Simulation summary

Within GGA-PBEsol, W5Mo (P-3m1) (on the lattice of Ta5Mo) is found to have a ρ × λ parallel to the c axis of 8.779 10⁻¹⁶ Ω m².
Within rVV10, GeBiTe3 (R-3) (using the GeSbTe3 cell parameters) (remark: doubtful: the gap is so narrow that the bands may be crossed or inverted) is found to have a calculated minimum direct energy gap of 0.034 eV.